Simulation summary

ZrTiS4 (P21/m) by PBEsol → lattice parameter a 6.403 angstrom, lattice parameter b 3.655 angstrom, unit-cell parameter c 9.868 angstrom, volumetric mass density 4.047 g/cm^3, mean nearest-neighbour distance 2.466 angstrom, conventional-cell β 108.2 deg
Al3GaIn2N6 (P3m1), Hg_Al (site 2 of 3), site fraction 1/9 by PBE → lattice parameter a 3.303 angstrom, unit-cell parameter c 16.38 angstrom, doped-site bond distance d_avg, averaged over the 4 nearest neighbours 2.292 angstrom, change in average atomic volume 2.717 %
LaScNb2O8 (I-4) by PBE → lattice parameter a 5.246 angstrom, unit-cell parameter c 11.15 angstrom, volumetric mass density 5.387 g/cm^3, mean nearest-neighbour distance 1.962 angstrom, average distance between Nb and its 4 nearest neighbours 1.882 angstrom
Sc2BC2 (I4/mmm), Zr_Sc, site fraction 1/10 by r2SCAN → lattice parameter a 3.341 angstrom, unit-cell parameter c 10.67 angstrom, doped-site bond distance d_avg, averaged over the 5 nearest neighbours 2.336 angstrom, change in average atomic volume 0.013 %
NiFe4 (I4/m) by PBEsol → lattice parameter a 6.256 angstrom, unit-cell parameter c 2.835 angstrom, volumetric mass density 8.444 g/cm^3, mean nearest-neighbour distance 2.427 angstrom, min. internuclear distance 2.422 angstrom
rock-salt NbC (Fm-3m) by PBE → lattice parameter a 4.487 angstrom, volumetric mass density 7.714 g/cm^3, mean nearest-neighbour distance 2.244 angstrom, min. internuclear distance 2.244 angstrom; vs experiment: a = 4.5 Å (fcc), density = 7780 kg/m³ (298 K)
HfGeO4 (Cmmm) by PBEsol → lattice parameter a 6.500 angstrom, lattice parameter b 6.627 angstrom, unit-cell parameter c 3.043 angstrom, volumetric mass density 7.984 g/cm^3, mean nearest-neighbour distance 1.937 angstrom, average distance between Hf and its 6 nearest neighbours 2.056 angstrom
TlNi2Se2 (I4/mmm), S_Se, site fraction 1/10 by PBEsol → lattice parameter a 3.797 angstrom, unit-cell parameter c 13.11 angstrom, doped-site bond distance d_avg, averaged over the 4 nearest neighbours 2.187 angstrom, change in average atomic volume -0.936 %
NbTaS4 (P6_3/mmc) by PBE+D3(BJ) → lattice parameter a 3.311 angstrom, unit-cell parameter c 22.99 angstrom
TiZrLi4O6 (C2), Mg_Li (site 4 of 4), Mg doping level: 8.33% by PBEsol → lattice parameter a 5.175 angstrom, lattice parameter b 8.901 angstrom, unit-cell parameter c 5.154 angstrom, doped-site bond distance d_avg, averaged over the 6 nearest neighbours 2.107 angstrom, change in average atomic volume 0.418 %
Al4GaP2Sb3 (R3m) by PBEsol → lattice parameter a 4.154 angstrom, unit-cell parameter c 51.01 angstrom, volumetric mass density 3.953 g/cm^3, mean nearest-neighbour distance 2.497 angstrom, min. internuclear distance 2.374 angstrom
Ni3PtSi4 (Pm) by r2SCAN → lattice parameter a 5.235 angstrom, lattice parameter b 3.401 angstrom, unit-cell parameter c 5.719 angstrom, conventional-cell β 90.21 deg
WZrSi2 (Pmc21) by PBE → lattice parameter a 3.987 angstrom, lattice parameter b 5.005 angstrom, unit-cell parameter c 6.381 angstrom, volumetric mass density 8.638 g/cm^3, mean nearest-neighbour distance 2.546 angstrom, min. internuclear distance 2.480 angstrom
GaAl3O6 (Cm), N substituting for O (site 1 of 6), 1 in 18 by PBEsol → lattice parameter a 11.99 angstrom, lattice parameter b 2.964 angstrom, unit-cell parameter c 5.691 angstrom, doped-site bond distance d_avg, averaged over the 3 nearest neighbours 1.907 angstrom, change in average atomic volume 0.892 %
AlNb6Sb (Pm-3) by PBEsol → lattice parameter a 5.192 angstrom
Al2CaSi2 (P-3m1), Pb_Al, site fraction 1/12 by PBE → lattice parameter a 4.209 angstrom, unit-cell parameter c 7.091 angstrom, doped-site bond distance d_avg, averaged over the 4 nearest neighbours 2.732 angstrom, change in average atomic volume 2.293 %
PtCo, film, in (11-20) orientation,, ~8 Å slab cut parallel to the {110} planes of the cubic parent structure by LDA → lattice parameter a 4.467 angstrom, lattice parameter b 4.588 angstrom, mean nearest-neighbour distance 2.479 angstrom, z_max − z_min of the atomic positions 6.578 angstrom
SiGe (P3m1), B_Si (site 2 of 6), site fraction 1/18 by PBEsol → lattice parameter a 3.891 angstrom, unit-cell parameter c 19.12 angstrom, doped-site bond distance d_avg, averaged over the 4 nearest neighbours 2.104 angstrom, change in average atomic volume -2.519 %
Al2Ga3Sb5 (Cm) by PBE → lattice parameter a 7.623 angstrom, lattice parameter b 4.403 angstrom, unit-cell parameter c 18.11 angstrom
PbLi4Se2I2 (P4/mmm) by PBE → lattice parameter a 4.710 angstrom, unit-cell parameter c 11.48 angstrom
ZnSiO3 (Imm2), N_O (site 4 of 4), site fraction 1/18 by PBEsol → lattice parameter a 2.760 angstrom, lattice parameter b 10.86 angstrom, unit-cell parameter c 5.885 angstrom, doped-site bond distance d_avg, averaged over the 3 nearest neighbours 1.799 angstrom, change in average atomic volume 0.578 %
NiSi2 (Fm-3m), Bi_Si, Bi doping level: 25% by PBE → lattice parameter a 5.842 angstrom, doped-site bond distance d_avg, averaged over the 4 nearest neighbours 2.687 angstrom, change in average atomic volume 23.10 %
NbTiN2 (P-3m1) by PBEsol → lattice parameter a 2.910 angstrom, unit-cell parameter c 5.526 angstrom, volumetric mass density 6.916 g/cm^3, mean nearest-neighbour distance 2.153 angstrom, min. internuclear distance 2.131 angstrom
GaAs (I-4m2), Ge_As, +1% equibiaxial strain parallel to (001), Ge doping level 6.25% by PBE → lattice parameter a 4.119 angstrom, unit-cell parameter c 5.717 angstrom, doped-site bond distance d_avg, averaged over the 4 nearest neighbours 2.468 angstrom, change in average atomic volume -0.026 %
Ge3Sn2SiN8 (R-3m) by PBE → lattice parameter a 6.032 angstrom, unit-cell parameter c 14.71 angstrom
ZrHf3O8 (I-42m), Si_Hf (site 2 of 2), Si doping level: 8.33% by PBEsol → lattice parameter a 5.025 angstrom, unit-cell parameter c 10.24 angstrom, doped-site bond distance d_avg, averaged over the 4 nearest neighbours 1.695 angstrom, change in average atomic volume -0.879 %
Ti2CN (P4/mmm), Zr_Ti (next to 4 C and 2 N), site fraction 1/16 by PBE → lattice parameter a 3.055 angstrom, unit-cell parameter c 4.309 angstrom, doped-site bond distance d_avg, averaged over the 6 nearest neighbours 2.216 angstrom, change in average atomic volume 1.984 %
Ge2SbGaTe5 (P3m1), In_Ge (site 1 of 2), In doping level: 12.5% by rev-vdW-DF2 → lattice parameter a 4.206 angstrom, unit-cell parameter c 16.84 angstrom, doped-site bond distance d_avg, averaged over the 6 nearest neighbours 3.029 angstrom, change in average atomic volume 0.932 %
In2Sc6CN (Fm-3m), Ga_In, site fraction 1/8 by PBE → lattice parameter a 9.001 angstrom, doped-site bond distance d_avg, averaged over the 12 nearest neighbours 3.152 angstrom, change in average atomic volume -0.663 %
HfTiN2 (P4/mmm) by PBE → lattice parameter a 3.127 angstrom, unit-cell parameter c 4.404 angstrom, volumetric mass density 9.809 g/cm^3, mean nearest-neighbour distance 2.202 angstrom, min. internuclear distance 2.202 angstrom
MgHgS2 (P3m1) by PBEsol → lattice parameter a 4.098 angstrom, unit-cell parameter c 6.599 angstrom, volumetric mass density 4.999 g/cm^3, mean nearest-neighbour distance 2.479 angstrom, average distance between S and its 4 nearest neighbours 2.500 angstrom
NbTaC2 (P-6m2) by PBEsol → lattice parameter a 3.681 angstrom, unit-cell parameter c 4.396 angstrom, volumetric mass density 9.587 g/cm^3, mean nearest-neighbour distance 2.125 angstrom, min. internuclear distance 2.125 angstrom